Calculated properties

The F_O defect in zircon (ZrSiO₄) (charge 0, spin 1/2, about Cs symmetry, nucleus: Zr with 7 O at 2.12 to 2.34 Å, with the most spin) was studied in DD-PBE0 on HSE06 geometries (remark: hardly checked against measurements for such a metal; this charge is never the stable one; much of the isotropic part may be the PAW potential's error; the isotropic part is numerically unsure by about 3 MHz; the orbital term is left out, and may be large; the isotropic part lacks core polarization), where its a_iso(⁹¹Zr) equals 135 MHz.

Within DD-PBE0 on HSE06 geometries, Sc on Hf's site next to Sc on Hf's site in HfZrO4 [Pc] (polar orthorhombic phase, Hf and Zr in alternate (001) planes, charge -1, spin 1/2, about C1 symmetry, nucleus: Zr with 7 O at 2.04 to 2.25 Å, 2.25 Å from the atom with the most spin) (remark: this charge is never the stable one; the isotropic part is numerically unsure by about 3 MHz; the isotropic part lacks core polarization) is found to have an a_iso(⁹¹Zr) of 8.40 MHz.

A nearest-neighbor C_O–F_O pair in monoclinic zirconia [P2₁/c, No. 14] (charge 0, spin 1/2, on the O site with 4 Zr at a mean 2.21 Å and the O site with 3 Zr at a mean 2.09 Å, about C1 symmetry, nucleus: Zr with 6 O at 2.07 to 2.33 Å and 1 C at 2.20 Å, 2.2 Å from the atom with the most spin) was studied in HSE (remark: this charge is never the stable one; the isotropic part is numerically unsure by about 3 MHz; the isotropic part lacks core polarization), where its a_iso(⁹¹Zr) equals -4.58 MHz.